Crystal & Space group & Functional & Remark & Mixing enthalpy (reference states: Ba and Sr, both in space group Im-3m) [meV per atom] \\
\hline
BaSr3 & Fm-3m & PBE+D3 & doubtful: it includes the strain energy of another functional's geometry & 6.903 \\